Simulation summary

formula, space group, system, method, remark, result
AlCu, Pm-3m, +1.6% equibiaxial strain in (001), r2SCAN, doubtful, energy relative to the unstrained cell -3.768 meV/atom
zinc-blende BeO, -, +3% equibiaxial strain in (001), WC, -, "energy relative to the unstrained cell 12.60 meV/atom; mean in-plane stress, positive in tension 9.307 GPa"
AlInB2N4, Pm, -2.25% uniaxial deformation along [001], PBEsol, -, "energy relative to the unstrained cell 5.876 meV/atom; uniaxial stress, positive in tension -9.106 GPa"
wurtzite CdSe, P63mc, "-2.25% strain along [11-20], no Poisson relaxation", SOGGA, -, "energy relative to the unstrained cell 3.804 meV/atom; uniaxial stress, positive in tension -1.690 GPa"
AlB2N3, P3m1, +1% equibiaxial strain in (11-20), PET-OMAD-S (machine-learned potential), -, "energy relative to the unstrained cell 3.110 meV/atom; mean in-plane stress, positive in tension 6.641 GPa"
MnMgC2O6, R-3, -1.5% equibiaxial strain in (10-10), PET-OMat-S (machine-learned potential), -, "energy relative to the unstrained cell 2.643 meV/atom; mean in-plane stress, positive in tension -2.825 GPa"
Rb2Cu2HfS4, C222, +1.5% uniaxial strain along [001], r2SCAN, -, "energy relative to the unstrained cell 1.146 meV/atom; uniaxial stress, positive in tension 1.003 GPa"
rock-salt BaO, Fm-3m, "biaxially strained by +1% in the (110) plane, cell otherwise fixed", PBEsol, -, "energy relative to the unstrained cell 2.082 meV/atom; mean in-plane stress, positive in tension 1.713 GPa"
GaBP2, R3m, +2% equibiaxial strain in (0001), r2SCAN, -, "energy relative to the unstrained cell 9.612 meV/atom; mean in-plane stress, positive in tension 4.747 GPa"
Mg2Hg2Se3Te, P-4m2, +0.8% equibiaxial strain in (100), PET-MAD-S 1.6 (machine-learned potential), -, "energy relative to the unstrained cell 0.842 meV/atom; mean in-plane stress, positive in tension 0.568 GPa"
Al2Zn3S5Se, R3, -0.5% equibiaxial strain in (0001), PBEsol, -, "energy relative to the unstrained cell 0.323 meV/atom; mean in-plane stress, positive in tension -0.502 GPa"
PtSr2H4, I4/mmm, "biaxially strained by +2% in the (001) plane, cell otherwise fixed", LDA+SOC, -, "energy relative to the unstrained cell 4.135 meV/atom; mean in-plane stress, positive in tension 2.352 GPa"